Computed values

As1 Ru1 Zn1 (space group P4/nmm) by hybrid DFT (HSE06) -> enthalpy of formation -0.35 eV/atom
ordered Cu2ZnSnSe3.5S0.5 (space group P1) by PET-MAD-S 1.6 (machine-learned potential) -> cell volume per atom 22.8 Å^3/atom
LaCoGe3 (space group I4mm) by DFT-PBEsol -> product of resistivity and electron mean free path along the c direction 17.62 10⁻¹⁶ Ω m²
Hf4SnPbAs6 (space group I-42m) by DFT (LDA) -> enthalpy of formation -0.58 eV/atom
Cd1 Hg5 S4 Te2 (space group P3m1) by DFT (r2SCAN) -> enthalpy of formation -0.28 eV/atom
Ga4 Ge1 O4 (space group I-4) by DFT (r2SCAN) -> CBM effective mass 0.16 m0
2H-CuAlO2 (space group P6_3/mmc), ε_biax = +0.8% in the (10-10) plane by rigid-ion Morse (force field) -> energy relative to the unstrained structure 2.083 meV per atom, mean in-plane normal stress in the tension-positive convention 4.140 GPa
La1 Zn4 (space group I4/mmm) by DFT (r2SCAN) -> product of resistivity and electron mean free path along the c direction 12.57 10⁻¹⁶ Ω m²